{"compound": "Y₆P₂TeSe₃ (112̄) surface", "space_group": "C2/m", "system": "outermost layer Y₆P₂TeSe₃, subsurface Y₆P₂TeSe₃", "method": "r2SCAN", "tensile surface stress τ averaged over in-plane directions [N/m]": 1.5}